{"formula": "Ti3CrIr2", "sg": "Cmmm, No. 65", "xc": "r2SCAN meta-GGA", "lightness in the CIE L*a*b* color space": 83, "CIE 1976 a* coordinate": -2, "CIE b*": 5, "C* value in CIELAB color space": 6}
{"formula": "La3Pd7As4", "sg": "C2/m", "xc": "r2SCAN meta-GGA", "lightness in the CIE L*a*b* color space": 73, "CIE 1976 a* coordinate": 2, "CIE b*": -1, "C* value in CIELAB color space": 2}
{"formula": "RhPd4Pt4", "sg": "I4/mmm, No. 139", "xc": "r2SCAN meta-GGA", "lightness in the CIE L*a*b* color space": 89, "CIE 1976 a* coordinate": 1, "CIE b*": 4, "C* value in CIELAB color space": 4}
{"formula": "Y2ScAu3", "sg": "P4/mmm", "xc": "r2SCAN meta-GGA", "lightness in the CIE L*a*b* color space": 67, "CIE 1976 a* coordinate": 10, "CIE b*": 10, "C* value in CIELAB color space": 14}
{"formula": "Sr2CaPd3As4", "sg": "P-4m2, No. 115", "xc": "r2SCAN meta-GGA", "lightness in the CIE L*a*b* color space": 63, "CIE 1976 a* coordinate": 9, "CIE b*": 5, "C* value in CIELAB color space": 10}
{"formula": "Zr8Sn4CN3", "sg": "P-3m1, No. 164", "xc": "r2SCAN meta-GGA", "lightness in the CIE L*a*b* color space": 77, "CIE 1976 a* coordinate": -2, "CIE b*": -3, "C* value in CIELAB color space": 3}
{"formula": "YMg4Ag", "sg": "Pmma", "xc": "r2SCAN meta-GGA", "lightness in the CIE L*a*b* color space": 88, "CIE 1976 a* coordinate": 0.00, "CIE b*": 3, "C* value in CIELAB color space": 3}
{"formula": "MgScS2", "sg": "R-3m", "xc": "r2SCAN meta-GGA", "lightness in the CIE L*a*b* color space": 39, "CIE 1976 a* coordinate": 11, "CIE b*": -8, "C* value in CIELAB color space": 14}
{"formula": "BaYAuSi3", "sg": "Fmmm", "xc": "r2SCAN meta-GGA", "lightness in the CIE L*a*b* color space": 74, "CIE 1976 a* coordinate": 0.00, "CIE b*": 3, "C* value in CIELAB color space": 3}
{"formula": "LaCu3Au2", "sg": "P6/mmm", "xc": "r2SCAN meta-GGA", "lightness in the CIE L*a*b* color space": 77, "CIE 1976 a* coordinate": 2, "CIE b*": 4, "C* value in CIELAB color space": 4}
{"formula": "Y6C2PTe3", "sg": "C2/m, No. 12", "xc": "r2SCAN meta-GGA", "lightness in the CIE L*a*b* color space": 66, "CIE 1976 a* coordinate": -1, "CIE b*": 6, "C* value in CIELAB color space": 6}
{"formula": "CaRh6Si3As", "sg": "P-6m2, No. 187", "xc": "r2SCAN meta-GGA", "lightness in the CIE L*a*b* color space": 78, "CIE 1976 a* coordinate": -2, "CIE b*": 6, "C* value in CIELAB color space": 7}
{"formula": "LaPt2In", "sg": "R-3m, No. 166", "xc": "r2SCAN meta-GGA", "lightness in the CIE L*a*b* color space": 75, "CIE 1976 a* coordinate": 2, "CIE b*": 2, "C* value in CIELAB color space": 3}
{"formula": "TiMnPtGa", "sg": "F-43m", "xc": "r2SCAN meta-GGA", "lightness in the CIE L*a*b* color space": 79, "CIE 1976 a* coordinate": -3, "CIE b*": 6, "C* value in CIELAB color space": 7}
{"formula": "SrGaSn3", "sg": "C2/m, No. 12", "xc": "r2SCAN meta-GGA", "lightness in the CIE L*a*b* color space": 84, "CIE 1976 a* coordinate": 0.00, "CIE b*": 1, "C* value in CIELAB color space": 1}
{"formula": "Sr2CoCuN", "sg": "P4/mmm", "xc": "r2SCAN meta-GGA", "lightness in the CIE L*a*b* color space": 72, "CIE 1976 a* coordinate": -4, "CIE b*": 0.00, "C* value in CIELAB color space": 4}
{"formula": "A15 W", "xc": "r2SCAN meta-GGA", "lightness in the CIE L*a*b* color space": 83, "CIE 1976 a* coordinate": 1, "CIE b*": 5, "C* value in CIELAB color space": 5}
{"formula": "LiRh3Si2", "sg": "P-3m1, No. 164", "xc": "r2SCAN meta-GGA", "lightness in the CIE L*a*b* color space": 72, "CIE 1976 a* coordinate": 0.00, "CIE b*": 0.00, "C* value in CIELAB color space": 0.00}
{"formula": "ZrNb2Tc3", "sg": "P4/mmm, No. 123", "xc": "r2SCAN meta-GGA", "lightness in the CIE L*a*b* color space": 83, "CIE 1976 a* coordinate": 0.00, "CIE b*": 3, "C* value in CIELAB color space": 3}
{"formula": "CuNi3Se6", "sg": "R3", "xc": "r2SCAN meta-GGA", "lightness in the CIE L*a*b* color space": 84, "CIE 1976 a* coordinate": 0.00, "CIE b*": 3, "C* value in CIELAB color space": 3}
{"formula": "In4SnBi4", "sg": "I4/m, No. 87", "xc": "r2SCAN+rVV10", "lightness in the CIE L*a*b* color space": 92, "CIE 1976 a* coordinate": -1, "CIE b*": 2, "C* value in CIELAB color space": 2}
{"formula": "La2Rh3IrGe4", "sg": "P-4m2, No. 115", "xc": "r2SCAN meta-GGA", "lightness in the CIE L*a*b* color space": 72, "CIE 1976 a* coordinate": 5, "CIE b*": -2, "C* value in CIELAB color space": 5}
{"formula": "V3Fe", "sg": "P4/mmm, No. 123", "xc": "r2SCAN meta-GGA", "lightness in the CIE L*a*b* color space": 79, "CIE 1976 a* coordinate": 3, "CIE b*": 1, "C* value in CIELAB color space": 3}
{"formula": "MgPd4Sn2", "sg": "R-3m", "xc": "r2SCAN meta-GGA", "lightness in the CIE L*a*b* color space": 79, "CIE 1976 a* coordinate": 7, "CIE b*": 25, "C* value in CIELAB color space": 26}